Simulation summary

the gas-phase dissociation V(OMe)2⁺ → V(OMe)⁺ + OCH3 by ωB97M-V//ωB97X-D3(BJ) (remark: not checked against measurements) -> dissociation energy at 0 K 4.04 eV
gas-phase fragmentation of the ZnFBr⁻ anion to ZnF⁻ and atomic bromine by ωB97M-V//ωB97X-D3(BJ) (remark: not checked against measurements) -> dissociation energy at 0 K 2.89 eV
OH elimination from gaseous HfF2(OH)⁺ yielding HfF2⁺ by ωB97M-V//ωB97X-D3(BJ) (remark: not checked against measurements) -> dissociation energy at 0 K 5.80 eV
SbO(OH)⁺ + O dissociation pathway of isolated SbO2(OH)⁺ by ωB97M-V//ωB97X-D3(BJ) (remark: not checked against measurements; unsure, as CCSD(T) disagrees) -> dissociation energy at 0 K 0.90 eV
gas-phase dissociation Mo(NtBu)Br2⁺ → MoBr2⁺ + NtBu by ωB97M-V//ωB97X-D3(BJ) (remark: not checked against measurements) -> dissociation energy at 0 K 5.44 eV
the gas-phase dissociation AsBr2⁻ → AsBr⁻ + Br by ωB97M-V//ωB97X-D3(BJ) (remark: not checked against measurements; a ground state's spin is unsure) -> dissociation energy at 0 K 3.02 eV
the gas-phase dissociation TeBr(NH2)⁻ → Te(NH2) + Br⁻ by ωB97M-V//ωB97X-D3(BJ) (remark: not checked against measurements) -> dissociation energy at 0 K 0.53 eV
the gas-phase dissociation AlCl3(PH3)⁻ → AlCl2(PH3)⁻ (as loosely held pieces) + Cl by ωB97M-V//ωB97X-D3(BJ) (remark: not checked against measurements) -> dissociation energy at 0 K 3.82 eV